Computed values

Within DFT-PBEsol, adsorbed atomic S on the (111) surface of Cu (Fm-3m, No. 225) (unreconstructed, with the A step (close-packed, with a square microfacet), on the vicinal (557) surface with terraces 12.4 Å wide, one S per 7.6 Å of step, with S in the terrace's middle, in an hcp hollow, bonded to 3 Cu of the terrace) (remark: not checked against measurements) is found to have a ΔE vs. lowest-energy terrace site of 0.10 eV.
Within hybrid DFT (HSE06), interstitial O in a-InGaZnO4 cooled at a rate of 270 K ps⁻¹ (at a site where it rests at charge 0 as a peroxide ion, with O bonded to Ga at 1.98 Å, Ga at 2.12 Å, and O bonded to In at 2.09 Å, In at 2.22 Å, Fermi level at the conduction band minimum, against ½O2) (remark: a learned potential made the glass; not checked against measurements, and a related check on crystals missed; one site in one model) is found to have an E_form, charge state 0 of 0.87 eV and an E_form, charge state -2 of -1.64 eV.